crystal	symmetry	system	theory	remark	net magnetic moment [μB per atom]	lab value
orthorhombic calcium ferrate(IV)	-	(100) face, 7.9 Å thick film	DFT-PBEsol	-	0.7	-
Co₂Ag₃Cu	P3m1, #156	(112̄0) face, 8.1 Å thick film	DFT-r2SCAN	-	0.6	-
LiCe2O3H	Immm	(100) surface, 5.2 Å film	BEEF-vdW	-	0.3	-
Ni₂PtF₈	C2/m, #12	(001) face, 8.3 Å thick film	HISS	not the ground state	0.4	-
CePd₂In	P6₃/mmc, #194	(101̄0) face, 4.0 Å thick film	mBEEF	-	0.3	-
PtNi₈	I4/mmm, #139	-	DFT-HSE06	-	0.8	-
CrAl4	-	(101) film, about 12 Å thick ({215} on the underlying tetragonal axes), with Ga for the outermost Al	HSEsol	-	0.6	-
Sc₄Ir₂Si	-	(0001) film, thickness: approx. 15 Å, indexing: ordered cell, substitution: Ti for outermost Sc	DFT (LDA)	-	0.0	-
Y2FeC2	C2/m	-	r2SCAN+rVV10	-	0.3	-
MnSbTe	P21/c	(001) surface, 8.9 Å film	DFT-PBEsol	doubtful	0.6	-
FePt3Cu4	P-1	-	DFT-PBEsol	-	0.4	-
MnPt2O6	P-31m	-	LDA+U	-	0.3	-
PdNiF₂	R3̄m, #166	(112̄0) face, 5.7 Å thick film	DFT-r2SCAN	-	0.4	-
Ce₂Br₅	P2₁/m, #11	-	PBEsol+SOC	-	0.4	-
ScCoPt₂	P4/mmm, #123	-	optB88-vdW	-	0.4	-
Na₂AuCoO₄	Amm2, #38	(010) face, 9.0 Å thick film	DFT-HSE06	not the ground state	0.2	-
MnFe₄Al₃	P4/mmm, #123	(110) face, 6.0 Å thick film	DFT-HSE06	-	1.7	-
MnFe₇	I4/mmm, #139	(100) face, 9.9 Å thick film	DFT-r2SCAN	-	2.9	-
GdPd₄In	F4̄3m, #216	-	HISS	-	1.2	-
RhCo₃Pt	-	(11-20) film, roughly 8 angstroms thick	DFT-PBEsol	-	1.2	-
Cs₄RuO₄	I4/m, #87	(100) face, 17.0 Å thick film	HISS	not the ground state	0.2	-
UHg₂	P6/mmm, #191	(101̄1) face, 9.8 Å thick film	DFT-PBEsol	-	0.6	-
MnPd5Ni6	Pmm2	-	DFT-r2SCAN	-	0.8	-
MnBiSe₂Br	Pnma, #62	-	r2SCAN+rVV10	not the ground state	1.0	-
TiMnRhCo	F-43m	-	BEEF-vdW	-	1.2	-
WIr3Co2	C2/m	(110) surface, 10.1 Å film	DFT-r2SCAN	-	0.7	-
Ta₂VO₆	P3̄1m, #162	(112̄0) face, 7.7 Å thick film	LDA+U	-	0.3	-
MnFe₅Ni₆	C2/m, #12	(100) face, 12.2 Å thick film	DFT-r2SCAN	doubtful: this method may have relaxed the cell to another structure than the given one	1.9	-
MnNi4Si6	I-42m	-	DFT-HSE06	-	0.4	-
SmNi2Ge2	I4/mmm	(100) surface, 8.1 Å film	DFT-PBEsol	-	1.1	-
Cu2Sb-type MnAlGe	P4/nmm	-	DFT (LDA)	-	0.7	saturation moment per atom 0.567 μB (Cu2Sb type, spontaneous moment)
Mn3FeNi2	P4/mmm	(110) surface, 6.0 Å film	DFT-r2SCAN	-	2.7	-